First-principles data

| compound | space group | system | theory | remark | atomic volume [Å³ per atom] |
|---|---|---|---|---|---|
| Al4TiSnO10 | Amm2 | - | r2SCAN meta-GGA | - | 11 |
| ordered In0.25Ga0.25Al0.5N | R-3m, #166 | under 10 GPa | PET-OMAD-S (machine-learned potential) | - | 9 |
| Mn2Fe2Ni | I4mm, #107 | uniaxial [001] strain of +1% | DFT (PBEsol) | doubtful | 11 |
| CsAuF6 | R-3, #148 | -2% (10-10) biaxial strain | SevenNet-l3i5 (machine-learned potential) | - | 19 |
| NiCu4 | I4/m | - | EAM (force field) | - | 12 |
| TiAg2Al3 | Pm, #6 | - | HSE06 hybrid DFT | - | 16 |
| TiRh3In2 | P4/mmm, #123 | - | DFT (PBEsol) | - | 16 |
| Zr2O | P4_2/mnm, #136 | - | r2SCAN meta-GGA | - | 16 |
| ordered Mg0.25Zn0.25Cd0.5Te | Amm2, #38 | - | DFT (PBEsol) | - | 32 |
| BaSrPdGa | R3m, #160 | under 2 GPa | HSE03 | - | 34 |
| CaPtAl3 | I4mm, #107 | - | r2SCAN meta-GGA | - | 20 |
| GaAl2N3 | P4/nmm, #129 | - | PET-OMAD-S (machine-learned potential) | - | 9 |
| ZrS3 | P2_1/m, #11 | - | r2SCAN+D3(BJ) | - | 21 |
| Ti2CoAl3 | P4/mmm, #123 | - | DFT (PBEsol) | - | 14 |
| ordered Zn2Sn0.5Si0.5O4 | I-4, #82 | - | rigid-ion Morse (force field) | - | 12 |
| AlPb | P4/mmm, #123 | - | PET-OMAD-S (machine-learned potential) | - | 24 |
| Cd3Zn3S2Se4 | P3m1, #156 | - | HSE06 hybrid DFT | - | 25 |
| ordered PbS0.2Se0.4Te0.4 | R3m, #160 | - | PET-MAD-S 1.6 (machine-learned potential) | - | 31 |
| BaCaSi4 | I-4m2 | - | DFT (PBEsol) | - | 22 |
| LiCd2GaTe4 | I-42m | at 3 GPa | PET-OMat-S+D3(BJ) (machine-learned potential) | - | 30 |
| KCdIrH6 | F-43m, #216 | - | r2SCAN meta-GGA | - | 11 |
| TaWS4 | P-6m2, #187 | - | HSE06+D3(BJ) | - | 17 |
| Ti2SnO6 | P-31m, #162 | - | WC | - | 11 |
| Al2Y | I4/mmm, #139 | - | HSE06 hybrid DFT | - | 21 |